Computed values

Crystal; Symmetry; Case; Theory; Remark; Defect contribution to the mean phonon scattering rate at 0.5 THz [ns⁻¹]; Defect contribution to the mean phonon scattering rate at 1 THz [ns⁻¹]; Defect contribution to the mean phonon scattering rate at 1.5 THz [ns⁻¹]; Defect contribution to the mean phonon scattering rate at 2 THz [ns⁻¹]; Defect contribution to the mean phonon scattering rate at 3 THz [ns⁻¹]; Defect contribution to the mean phonon scattering rate at 4 THz [ns⁻¹]
rhombohedral ZnInGaO4; #160; Rh-for-In substitution, ordered cell, neutral defect density 1e20 cm⁻³; PBEsol (partly with r2SCAN force constants) + T-matrix and Boltzmann transport; "the same calculation in r2SCAN missed its lab check; the real, disordered material conducts heat much less well"; 0.0059; 0.089; 0.49; 1.6; 19; 36